DFT results

We ran BLYP on ReSTe (space group #216) (remark: doubtful: it includes the strain energy of another functional's geometry) and found that its formation energy is -0.25 eV per atom.

When a NiAs-type chromium(II) telluride(112̄0) slab (6.2 Å film) is calculated with WC, the N(E) within ~0.4 eV of EF is 0.433 states/eV per atom, the spin polarization ratio near the Fermi energy is 78.88 % and the largest local magnetic moment (spin contribution) is 4.274 μB.

We ran vdW-DF-C09 on a GaIn₂As₃(010) slab (space group #9) (12.6 Å film) and found that its calculated direct gap Eg,dir is 0.750 eV.

We ran DFT (r2SCAN) on a neutral missing Al atom (VAl) in Al₄RhRu₃ (space group #229) (32-atom cell) and found that its mean outward relaxation of the nearest neighbours around the defect is -0.051 angstrom and its largest displacement of a host atom is 0.076 angstrom.

When B substituting for C (site 1 of 5) in SiC (space group P3m1) (1 in 20) is calculated with DFT (LDA) (remark: doubtful), the substitutional energy is 2.09 eV.

When a Li dopant on a Cu site (LiCu) in ErCu₂Y (space group #225) (1 in 16) is calculated with DFT-PBEsol, the N(E) within ~0.4 eV of EF is 1.679 states/eV per atom, the spin polarization ratio near the Fermi energy is -62.37 % and the largest local magnetic moment (spin contribution) is 2.537 μB.

Experimentally, SiO2 (amorphous, fused silica) has a mean surface energy of 0.3 J/m² (approximate, solid-vapour). We ran DFT-PBEsol on the (100) surface plane of stishovite (silicon(IV) oxide) (6.4 Å film) (remark: doubtful: it includes the strain energy of another functional's geometry) and found that its surface formation energy is 1.29 J m⁻².

When a Zr dopant on a Ta site (ZrTa) in NbTa₂N₃ (space group #155) (1 in 8) is calculated with r2SCAN+SOC (remark: doubtful: it includes the strain energy of another functional's geometry), the substitutional energy is -0.20 eV.

When the (001) surface plane of lead sulphite (PbSO₃) (space group #62) (13.5 Å film) is calculated with DFT (LDA), the electron affinity (EA) is 2.99 eV.

When a WNbGe₂Si₂(010) slab (space group #38) (7.0 Å film) is calculated with DFT-PBEsol, the N(E) within ~0.2 eV of EF is 0.699 states/eV per atom.

We ran LDA (VWN) on a Nb₂Ta(001) slab (space group #69) (14.0 Å film) and found that its N(E) within ~0.2 eV of EF is 1.359 states/eV per atom.

We ran MACE-MPA-0 (machine-learned potential) on hafnium zirconate (HfZrO₄) (space group #7) and found that its formation energy is -3.61 eV per atom.

When BiSbSTe2 (space group R3m) is calculated with LDA (VWN), the harmonic mean of the directional hole effective masses is 0.156 m_e.

When Zr₂S₃O (space group #26) is calculated with r2SCAN+D3(BJ)-ATM, the mean atomic volume is 15.9 Å³ per atom.

When Na₁₂O₄BrClI₂ (space group #139) is calculated with DFT-PBE, the ρ_calc is 2.913 g/cm^3, the mean nearest-neighbor separation is 2.507 angstrom, the lattice constant a is 6.588 angstrom, the unit-cell parameter c is 18.63 angstrom, the average distance d_avg from Br to the 12 nearest atoms is 3.260 angstrom and the average distance d_avg from Cl to the 12 nearest atoms is 3.246 angstrom.

We ran DFT-PBE on a 2D form of Bi₂As₂Se₃Te₃ (remark: doubtful) and found that its electron affinity (EA) is 4.62 eV.

When MgZn3O4 (space group P3m1) is calculated with DFT-PBEsol, the lattice constant a is 3.248 angstrom, the unit-cell parameter c is 10.35 angstrom, the ρ_calc is 4.995 g/cm^3, the mean nearest-neighbor separation is 1.971 angstrom and the minimum interatomic distance is 1.960 angstrom.

We ran SevenNet-0 (machine-learned potential) on the (010) surface of PtPdSi2 (space group Pmc21) (12.0 Å film) and found that its surface formation energy is 1.27 J m⁻².

We ran DFT (LDA) on a CdLi(110) slab (space group #227) (9.2 Å film) and found that its mean nearest-neighbor separation is 2.725 angstrom, its vertical distance between the film's topmost and bottommost nuclei is 6.786 angstrom and its minimum interatomic distance is 2.649 angstrom.

We ran PBE+D3(BJ) on a sheet of In4Ga2TeSe5 (space group Cm) (1 layer) and found that its formation energy is -0.38 eV per atom.

When Sr₂H₃I (space group #164) is calculated with DFT-PBE, the calculated direct gap Eg,dir is 2.724 eV.

We ran DFT (LDA) on Ru₂WTi (space group #123) and found that its N(E) within ~0.2 eV of EF is 0.722 states/eV per atom and its Fermi-surface average of vF is 4.523 10⁵ m/s.

We ran DFT (LDA) on a Br dopant on a Te site (BrTe) (site 1 of 3) in MoWSeTe₃ (space group #156) (1 in 12) (remark: doubtful: it includes the strain energy of another functional's geometry) and found that its substitutional energy is -0.09 eV.

We ran DFT (r2SCAN) on a Sn₄GeSeTe₄(112̄0) slab (space group #160) (6.5 Å film) and found that its electron affinity (EA) is 4.14 eV.